Computed values

orthorhombic NbWO4 [Cmmm, orthorhombic], under biaxial strain of +1.6% in the (001) plane, other dimensions fixed; GGA-PBE (remark: doubtful); E_strain: 10.89 meV atom⁻¹
tetragonal CuSnO2 [P4mm, tetragonal], biaxially strained by -0.5% in the (001) plane; rev-vdW-DF2; E_strain: 0.569 meV atom⁻¹; ⟨σ∥⟩ (tension positive): -1.054 GPa
PdNb2Te6, 2D sheet, +0.75% in-plane biaxial strain; PET-OMAD-S (machine-learned potential); E_strain: 0.757 meV atom⁻¹; mean in-plane stress (σxx + σyy)/2 (negative in compression): 0.416 N/m
rock-salt SnTe [Fm-3m], -1% biaxial strain in the (001) plane; WC; E_strain: 3.021 meV atom⁻¹; ⟨σ∥⟩ (tension positive): -1.542 GPa
rhombohedral ordered MgSn0.5Si0.5O3 [R3, rhombohedral], biaxially strained by +0.75% in the (10-10) plane; rigid-ion Morse (force field); E_strain: 1.013 meV atom⁻¹; ⟨σ∥⟩ (tension positive): 2.059 GPa
wurtzite beryllium telluride [P63mc, hexagonal], biaxially strained by -1.5% in the (0001) plane; vdW-DF-C09; E_strain: 6.253 meV atom⁻¹; ⟨σ∥⟩ (tension positive): -2.284 GPa
tetragonal ordered Cd0.5Hg0.5S [P-4m2, tetragonal], +6.75% [110]/[001] shear strain; GGA-PBEsol; E_strain: 8.982 meV atom⁻¹; shear stress τ: 1.704 GPa
monoclinic ordered In0.25Al0.75N [Cm, monoclinic], +1% uniaxial deformation along [001], cell otherwise fixed; PET-OMAD-S (machine-learned potential); E_strain: 1.124 meV atom⁻¹; stress along the uniaxial loading direction (positive for tension): 3.033 GPa
aluminum arsenide (AlAs), biaxially strained by +0.75% in the (001) plane; GFN1-xTB (tight binding); E_strain: 0.519 meV atom⁻¹; ⟨σ∥⟩ (tension positive): 0.532 GPa
orthorhombic TiWAs2 [Imm2, orthorhombic], under biaxial strain of +1% in the (010) plane, other dimensions fixed; optB88-vdW; E_strain: 3.475 meV atom⁻¹; ⟨σ∥⟩ (tension positive): 3.253 GPa
O3-NaRhO2 [R-3m], -0.75% biaxial strain in the (0001) plane; PET-OMat-S (machine-learned potential); E_strain: 1.093 meV atom⁻¹; ⟨σ∥⟩ (tension positive): -2.143 GPa
orthorhombic ordered Sn0.5Si0.5Ge2Pb [Amm2, orthorhombic], biaxially strained by +1.5% in the (010) plane; SevenNet-l3i5 (machine-learned potential); E_strain: 2.851 meV atom⁻¹; ⟨σ∥⟩ (tension positive): 1.040 GPa